Computed values

Within r2SCAN, Pt2AgGa (space group #123) is found to have a unit-cell edge length a of 2.896 Å and a unit-cell parameter c of 7.341 Å.
A two-dimensional (2D) nanosheet of Te2Se (space group #160) (2 layers thick) was studied in r2SCAN+D4 (remark: doubtful), where its electron affinity χ equals 5.37 eV.